| compound | case | theory | remark | result |
|---|---|---|---|---|
| Ga2O3 | (0001)-oriented film, ca. 9 Å thick, outermost gallium exchanged for yttrium | PBE | doubtful | thickness t measured between outermost atomic centres 8.172 Å |
| NbSe2 | point defect Nb_Se^{×} in a sheet, 36 atoms/cell | PBEsol | - | thickness t measured between outermost atomic centres 3.825 Å; average outward displacement of the defect's nearest neighbors 0.005 Å; largest atomic shift in the host crystal 0.262 Å |